First-principles data

- N GB diffusion in fcc Rh (along the Σ3(112)[1-10] STGB): PBEsol (remark: the same calculation in r2SCAN missed its lab check) E_segr vs the solute in its ground-state site in bulk Rh (<0 = bound) -0.74 eV